S3Cl2 (C2) by r2SCAN+rVV10 => formation energy per atom -0.16 eV atom⁻¹
hexagonal NbCrGe (P-62m, no. 189) by PBE => V/N 14.8 Å^3/atom
trigonal SrMg$_{2}$As$_{2}$ (P-3m1, no. 164) by HSE06 => computed smallest valence-to-conduction band separation at the same k-point 2.33 eV, ρ 3.79 g/cm^3, ΔE vs. competing phases -123 meV atom⁻¹
rhombohedral PbTeO$_{3}$ (R3m, no. 160) by r2SCANh => magnetic moment per atom 0.00 μB/atom